amorphous oxide with a metal composition of In:Ga:Zn = 2:2:1, Ga atom (bonded to 6 O; 3.16 Å from the defect) at interstitial H (charge +1; as a hydroxyl; nearest metals Ga at 2.4 Å, Zn at 2.6 Å, In at 2.7 Å, Ga at 2.8 Å and In at 2.9 Å) by DFT-r2SCAN (remark: not checked against measurements; a learned potential made the glass; without the cell's charged background, about 0.2 eV higher per unit of positive charge; with the core hole its sign may differ) -> initial-state Ga 1s core-level binding energy shift relative to the Ga average in the defect-free film -0.26 eV, initial-state Ga 1s core-level binding energy shift relative to the same atom in the defect-free structure 0.09 eV
monoclinic zirconium oxide (P2_1/c), zirconium–oxygen divacancy, charge -1, spin 1/2, on the O site with 3 Zr at a mean 2.09 Å, about C1 symmetry, nucleus: Zr with 7 O at 2.04 to 2.28 Å, 4.55 Å from the atom with the most spin by DD-PBE0 on HSE06 geometries (remark: this charge is never the stable one; the isotropic part is numerically unsure by about 3 MHz; the isotropic part lacks core polarization) -> ⁹¹Zr Fermi contact term A_iso -1.48 MHz
SiH3N(CH3)2 on the Ni/Si-terminated NiSi(111) surface at an initial Si adatom coverage of 2.6 nm⁻², 1.16 nm² cell by rev-vdW-DF2 -> net QTAIM charge on the adsorbate -0.03 e, ΔΦ (after minus before adsorption) -1.21 eV, top harmonic vibrational frequency of the adsorbed species 3022 cm⁻¹
isolated system of one neutral calcium atom and one neutral yttrium atom, lowest electronic state found, classical scattering by the repulsive part of the potential, by centre-of-mass energy by scalar-relativistic Hartree-Fock (remark: not checked against measurements) -> momentum-transfer cross section at 100 eV 4.49 Å², momentum-transfer cross section at 300 eV 2.59 Å², momentum-transfer cross section at 1000 eV 1.28 Å², momentum-transfer cross section at 3000 eV 0.613 Å²
amorphous In-Ga mixed oxide with a molar In-to-Ga ratio of 1:1, O atom (of a hydroxyl; neighbours In at 2.13 Å (which has 6 O), In at 2.16 Å (5 O), Ga at 2.28 Å (6 O); H at 0.985 Å; 0.99 Å from the defect) at interstitial H (charge +1; as a hydroxyl; nearest metals In at 2.6 Å, Ga at 2.8 Å, In at 2.8 Å, Ga at 3.0 Å and Ga at 3.0 Å) by r²SCAN ΔSCF (remark: a learned potential made the glass; without the cell's charged background, about 0.2 eV higher per unit of positive charge) -> O 1s binding energy relative to the average for oxygen in the defect-free film 1.45 eV
TS of the ligand exchange MoF6(g) + Al(CH3)2Cl(g) → MoClF5(g) + Al(CH3)2F(g), singlet path, step 1 of 2 by ωB97X-D3(BJ) -> Mo–F distance (bond broken in the reaction) 1.93 Å, Mayer bond order of the reaction's scissile Mo–F bond 0.58, Al–Cl distance (bond broken in the reaction) 2.16 Å, Mayer bond order of the reaction's scissile Al–Cl bond 0.95, r_Mo–Cl (bond formed during the reaction) 3.45 Å, Mayer bond order (MBO) of the Mo–Cl bond created during the reaction 0.17
amorphous Ga-Zn mixed oxide with a molar Ga-to-Zn ratio of 5:1, Ga atom (neighbours O at 1.86, 1.87, 1.91 and 1.91 Å; nearest metal Ga at 2.84 Å; 1.83 Å from the defect) at an O vacancy (charge +1; the missing O was bonded to 3 Ga; nearest metals Ga at 1.7 Å, Ga at 1.8 Å, Ga at 2.3 Å, Ga at 3.4 Å and Ga at 3.4 Å) by DFT-r2SCAN (remark: not checked against measurements; a learned potential made the glass; this method's Ga and In couplings were 30 to 70% too small in two measured radicals; the isotropic part lacks core polarization; this form is never the stable one in HSE06) -> isotropic component of the ⁶⁹Ga hyperfine coupling tensor 336 MHz, ⁶⁹Ga principal hyperfine coupling (smallest in magnitude) 306 MHz, ⁶⁹Ga hyperfine principal value (intermediate in magnitude) 310 MHz, ⁶⁹Ga hyperfine coupling Azz (largest-magnitude principal value) 391 MHz
amorphous In-Ga-Zn oxide (In:Ga:Zn = 1:3:2), Ga atom (neighbours O at 1.88, 1.89 and 1.90 Å; H at 1.54 Å; nearest metal Ga at 3.01 Å; 1.54 Å from the defect) at an O vacancy holding two H (charge 0; as two H on metals; the missing O was bonded to 1 In, 1 Ga and 2 Zn; nearest metals Zn at 1.7 Å, Ga at 1.9 Å, Zn at 2.3 Å, In at 2.4 Å and Zn at 3.5 Å) by DFT-r2SCAN (remark: such values missed their lab check; a learned potential made the glass; the sign means little, as η is near 1) -> ⁷¹Ga quadrupolar coupling constant C_Q -28.4 MHz, EFG asymmetry parameter η 0.96
a-SiO2 with a free-OH surface coverage of 1.4 groups/nm², etch step (*O)2SiF2 + HCl(g) → (*O)SiClF2 + *OH (HCl breaking the Si-O back bond; once the site has reacted with 1 HF), at the Si that starts bonded to F at 1.58, F at 1.58, O at 1.59 and O at 1.60 Å, whose 1.60 Å bond breaks, 1.45 nm² cell by r²SCAN+rVV10 (remark: one patch of a glass that a learned potential made; one site of one small amorphous model; the surface is metastable, as it has a lower form) -> barrier ZPE correction (referenced to the adsorbed initial state) -0.02 eV, zero-point correction to the barrier measured from the separated reactants 0.03 eV, ZPE correction to E_ads (before reaction) 0.04 eV, ΔE_ZPE for forming the product from the separated reactants 0.11 eV
amorphous In-Zn mixed oxide with a molar In-to-Zn ratio of 1:3, Zn atom (bonded to 3 O and 1 H; to 4 O without the defect; 1.72 Å from the defect) at an O vacancy holding one H (charge -1; as H on metal; the missing O was bonded to 1 In and 3 Zn; nearest metals Zn at 2.0 Å, Zn at 2.1 Å, Zn at 2.4 Å, In at 2.5 Å and Zn at 3.1 Å) by DFT-r2SCAN (remark: such values missed their lab check; a learned potential made the glass; it may ionize in a larger cell; metals trap two of the electrons, and in HSE06 such forms are almost never as stable as charge +1; includes a lasting rearrangement of the glass) -> ⁶⁷Zn quadrupole coupling constant (C_Q) 17.6 MHz, EFG asymmetry parameter η 0.50
polar o-phase (Pca21) Hf0.5Zr0.5O2 (111) film with 5 layers of metal ions and vacuum on both sides, polar axis c, Hf and Zr in alternate planes, with 1 × (F⁻ added on the positive face and H⁺ added on the negative face) per 45 Å² cell by r²SCAN+rVV10 (remark: not checked against measurements) -> ⟨M–O⟩ bond length of 2-coordinated O at the negative polar (P⁻) termination 2.00 Å, average partial charge (Bader) of O with cation coordination number 2 at the negative polar surface -1.27 e, ⟨M–O⟩ bond length of 3-coordinated O at the negative polar (P⁻) termination 2.15 Å, average partial charge (Bader) of O with cation coordination number 3 at the negative polar surface -1.34 e, ⟨M–O⟩ bond length of 4-coordinated O at the negative polar (P⁻) termination 2.18 Å, average partial charge (Bader) of O with cation coordination number 4 at the negative polar surface -1.33 e
amorphous Al2O3 with 7.2 OH per 100 Å² of surface, reaction Ru(tmm)(CO)3 → Ru(tmm)(CO)2* + CO (Ru(tmm)(CO)3 = tricarbonyl(trimethylenemethane)ruthenium) at a full inhibitor layer of bis(dimethylamino)dimethylsilane (bound by SiMe2(NMe2)2 + H* → SiC4H12N* + C2H7N; 1.8 per nm²), 1.11 nm² cell, gas at 10 Pa by transition-state theory on r²SCAN+rVV10 (remark: not checked against measurements; from a constrained structure, not a true saddle; one patch of a glass that a learned potential made; the slab has a lower form; with estimated vibrations) -> log10(r_net / s⁻¹) per site at 150 °C, competing reactions neglected -23.8, log10(r_net / s⁻¹) per site at 250 °C, competing reactions neglected -19.3, log10(r_net / s⁻¹) per site at 350 °C, competing reactions neglected -16.2
amorphous In-Ga-Zn oxide (In:Ga:Zn = 2:1:3), In atom (neighbours O at 2.03, 2.10, 2.30 and 2.44 Å; nearest metal In at 2.99 Å; 1.72 Å from the defect) with the most spin in its sphere at an O vacancy holding one H (charge 0; as H on metal; the missing O was bonded to 2 In, 1 Ga and 1 Zn; nearest metals In at 1.7 Å, In at 1.8 Å, Ga at 2.5 Å, Zn at 2.6 Å and Zn at 3.2 Å) by HSE06 on r²SCAN geometries (remark: not checked against measurements; a learned potential made the glass; this method's Ga and In couplings were 30 to 70% too small in two measured radicals; the isotropic part lacks core polarization; this form is never the stable one in HSE06) -> ¹¹⁵In isotropic hyperfine coupling constant 2279 MHz, smallest-magnitude principal value of the ¹¹⁵In hyperfine tensor 2177 MHz, ¹¹⁵In hyperfine interaction along the principal axis of second-strongest coupling 2182 MHz, strongest principal hyperfine coupling to the indium-115 nucleus 2476 MHz
process e⁻ + Mn(OH)(CO)3 → Mn(OH)(CO)2⁻ + CO (DEA, gas phase) by PBE0-D3(BJ)//ωB97X-D3(BJ) (remark: not checked against measurements; the double hybrid and the other functionals disagree; a ground state's spin is unsure) -> thermochemical threshold at 0 K -0.27 eV
amorphous TiO2 with 4.1 OH per nm², MoCl5 adsorbed on a full inhibitor layer of butylphosphonic acid (bound by BuPO3H2 + OH* → PC4H10O3* + H2O; 3.4 per nm²), 1.46 nm² cell by r²SCAN+rVV10 (remark: not checked against measurements; one patch of a glass that a learned potential made) -> adsorption energy of the intact molecule, negative when bound -0.74 eV
splitting of the silicon model compound Si(OH)3-SiH3 at the Si-Si bond by the F⁻ anion in water, no further explicit waters, etchant at 1 mol/L, associative path by LC-ωPBE-D3(BJ)/SMD//B3LYP-D4 (remark: this method missed its lab check; the change with temperature is unreliable; with so few waters the separated reactants lie too high, so the etchant seems too reactive) -> log10 of the per-bond transition state theory rate in s⁻¹ at 80 °C in 1 M etchant 9.3
4H-silicon carbide, H interstitial, 4H polytype, charge -1, atom: Si with 1 H at 1.79 Å and 4 C at 1.89 to 1.96 Å, 1.8 Å from the defect by DFT-r2SCAN -> net Bader charge on Si in the ground state 2.73 e, Bader charge difference Δq of Si (defective minus pristine crystal) 0.00 e
IGZO (InGaZnO4) (P2/m), H interstitial complexed with the Zn vacancy, with its cations ordered, net spin 1 μB at charge 0 and 0 μB at charge -1 by HISS (remark: one charge is never the lowest (negative U); such barriers missed their lab check, and real ones can be far lower) -> ΔEb for electron capture, q = 0 (classical, from potential energy curves along the configuration coordinate) 0.30 eV, non-radiative electron-capture barrier by Marcus theory, starting from charge state 0 0.22 eV, height of the crossing point above the initial-state minimum in the configuration coordinate diagram, hole capture at q = -1 0.00 eV, hole capture barrier from Marcus theory (initial charge state -1) 0.01 eV
an isolated pair of neutral K and Kr atoms, lowest electronic state found, relative to the separate atoms by scalar-relativistic MP2 (remark: not checked against measurements) -> interaction energy at a separation of 1.5 Å 27.73 eV, interaction energy at a separation of 1.6 Å 20.41 eV, interaction energy at a separation of 1.8 Å 10.92 eV, interaction energy at a separation of 2 Å 5.697 eV, interaction energy at a separation of 2.2 Å 2.916 eV, interaction energy at a separation of 2.4 Å 1.476 eV
bare ruthenium(0001), reaction Hf(OtBu)4 → C16H35HfO4* + H* (by C-H scission; Hf(OtBu)4 = tetrakis(tert-butoxo)hafnium) at a full inhibitor layer of pyridine (bound by pyridine → pyridine*; 2.5 per nm²), 1.57 nm² cell by r²SCAN+rVV10 (remark: not checked against measurements; the inhibitors move aside, over an unknown barrier) -> ETS relative to the separated reactants 0.53 eV, ETS − EIS, with the adsorbed state as initial state (IS) 1.76 eV, ETS(inhibited) − ETS(uninhibited), each at its best site 2.84 eV, reaction energy to the adsorbed products, relative to the separated reactants -0.29 eV
amorphous oxide with a metal composition of In:Ga:Zn = 3:1:2, Ga atom (neighbours O at 1.82, 1.83 and 1.86 Å; H at 1.73 Å; nearest metal Zn at 2.99 Å; 1.73 Å from the defect) at an O vacancy holding one H (charge -1; as H on metal; the missing O was bonded to 1 In, 1 Ga and 2 Zn; nearest metals Zn at 1.9 Å, Ga at 1.9 Å, Zn at 2.4 Å, In at 3.2 Å and Ga at 3.4 Å) by DFT-r2SCAN (remark: not checked against measurements; a learned potential made the glass; it may ionize in a larger cell; metals trap two of the electrons, and in HSE06 such forms are almost never as stable as charge +1; without the cell's charged background, about 0.2 eV higher per unit of positive charge; with the core hole its sign may differ) -> initial-state Ga 1s core-level binding energy shift relative to the Ga average in the defect-free film 0.74 eV, initial-state Ga 1s core-level binding energy shift relative to the same atom in the defect-free structure 0.53 eV
Ir(CH3C(O)CC(CH3)O)(acac)2 adsorbed on Ir(111) precovered with 23.6 B per nm², 1.61 nm² cell, acac: acetylacetonate by optB88-vdW//rev-vdW-DF2 (remark: the same calculation in rev-vdW-DF2 missed its lab check on clean surfaces; the surface itself rearranges; the layer rearranges into a higher form than its reference, and a lower one may exist; the search may have missed a lower arrangement of the layer) -> formation energy taking Ir(s), CH4(g), H2O(g) and H2(g) as the reference states 12.38 eV, weakening of adsorption relative to the clean surface (positive if weaker) -1.65 eV
aqueous reaction H3PO4 + Ga(OH)2(OGa(OH)2(H2O))(H2O) → P(O)(OH)2(OGa(OH)2(H2O)) + Ga(OH)3(H2O), undissociated molecules at 1 mol/L in pure water, no explicit solvent by PBE0-D3(BJ)/SMD//B3LYP-D4 (remark: checked against only a few measurements) -> free-energy change ΔG from reactants to products at 25 °C 4.0 kJ mol⁻¹
an extra Na atom in organosilicate glass (SiCOH) with one methyl group to three Si, charge 0, mean over cells by r²SCAN+rVV10 on r²SCAN geometries (remark: not checked against measurements; the glass is a bond-switching model; charge or spin leaves the guest in some cells) -> effective migration barrier over 10 Å, measured from the lowest site 0.46 eV
C (Fd-3m), Cl on C's site, charge -2, spin 1/2, about Cs symmetry, nucleus: C with 4 C at 1.48 to 1.56 Å, 1.48 Å from the atom with the most spin, mean of 2 alike by DD-PBE0 on HSE06 geometries -> ¹³C Fermi contact term a -20.5 MHz, b(¹³C) (where A∥ = a + 2b) 0.84 MHz, spin-up minus spin-down electron count in the atom's Voronoi cell 0.000 electrons
isolated system of one neutral scandium atom and one neutral hafnium atom, lowest electronic state found, relative to the separate atoms by scalar-relativistic LDA (remark: not checked against measurements) -> interaction energy at a separation of 0.7 Å 605.4 eV, interaction energy at a separation of 0.8 Å 355.3 eV, interaction energy at a separation of 0.9 Å 212.8 eV
zinc-blende Si0.5Ge0.5, Si vacancy complexed with B on the Ge site, an ordered alloy, net spin 2 μB at charge -1 and 1 μB at charge -2 by DD-r²SCAN (remark: the spin is unsure; the pair isn't bound at some charges; such values missed their lab check) -> reorganisation energy λ for q = -1, starting at the q = -2 equilibrium geometry 0.16 eV, Huang–Rhys factor in charge state -1, starting from the geometry of charge state -2 11, energy of the effective phonon mode at charge -1, 1D configuration coordinate for the -1/-2 transition 14 meV, reorganisation energy λ for q = -2, starting at the q = -1 equilibrium geometry 0.09 eV, Huang–Rhys factor in charge state -2, starting from the geometry of charge state -1 6.8, energy of the effective phonon mode at charge -2, 1D configuration coordinate for the -1/-2 transition 14 meV
(33-62) twin boundary in WC-type MoP by DFT-PBEsol (remark: not checked against measurements) -> W_sep (work of separation) 3.66 J/m^2
AlSb (F-43m), P on Al's site, neutral, 1e20 defects/cm³ by r²SCAN + T-matrix and Boltzmann transport (remark: this method missed its lab check) -> mean inverse phonon lifetime at 0.5 THz from the defect mass difference alone 7.3e-05 ns⁻¹, mean inverse phonon lifetime at 1 THz from the defect mass difference alone 0.0015 ns⁻¹, mean inverse phonon lifetime at 1.5 THz from the defect mass difference alone 0.016 ns⁻¹, mean inverse phonon lifetime at 2 THz from the defect mass difference alone 0.084 ns⁻¹, mean inverse phonon lifetime at 3 THz from the defect mass difference alone 0.090 ns⁻¹
gas-phase reaction CH3CH2OH + Si(O)(OSiH3)3 → CH2CH2OH + Si(OH)(OSiH3)3, second reactant: a molecular model of a non-bridging oxygen, which is an Si-O radical; surface modeled: silica by r²SCAN-D4//ωB97X-D3(BJ) (remark: not checked against measurements) -> enthalpy of activation at 298 K (doublet pathway, from separated reactants) -44.0 kJ mol⁻¹
wurtzite GaN (P63mc), Pt on Ga's site by DD-RSH-CAM -> Pt–N nearest-neighbour bond length for charge 0 2.09 Å, off-center displacement of Pt (charge state 0) 0.02 Å, Pt–N nearest-neighbour bond length for charge -1 2.11 Å, off-center displacement of Pt (charge state -1) 0.25 Å, Pt–N nearest-neighbour bond length for charge -2 2.05 Å, off-center displacement of Pt (charge state -2) 0.51 Å
ScF3(100) (5-fold-coordinated site), reaction Sc* + 3 F* + 2 H(Me2amd)(g) → Sc vacancy + ScF(Me2amd)2(g) + 2 HF(g) (Me2amd = N,N'-dimethylacetamidinate) at a top Sc atom (originally bonded to 5 F), 1.62 nm² cell by ωB97M-V//r²SCAN+rVV10 (remark: r2SCAN+rVV10 missed its lab check on which materials etch; the vacancy's form may be peculiar to r2SCAN+rVV10) -> ΔE_rxn per atom removed (overall reaction) 5.82 eV